DFT results

We ran r2SCAN on CaMoO₃ in #2 and found that its net moment is 0.00 μB/atom. When a (001)-oriented RaCdO₂ surface in #140 is calculated with r2SCAN, the surface energy is 0.64 J/m2. When MnFeSe2 in I-42d is calculated with r2SCAN, the energy of formation is -0.61 eV/atom. We ran r2SCAN on Al₇C in #150 and found that its energy of formation is 0.01 eV/atom. When Bi₃RhZrIr₃O₁₄ in #5 is calculated with r2SCAN, the shear modulus is 86 GPa and the Young's modulus is 221 GPa. We ran r2SCAN on SrCd₂O₃ in #63 and found that its bulk modulus is 98 GPa. We ran PBEsol on the (102) surface of CoZn in Pnma and found that its work function is 4.75 eV. When NaFe₄Sb₁₂ in #8 is calculated with r2SCAN, the density is 6.89 g/cm³, the energy above competing phases is 166 meV/atom, the cohesive energy is 2.85 eV/atom and the states at Fermi level is 0.45 per eV per atom.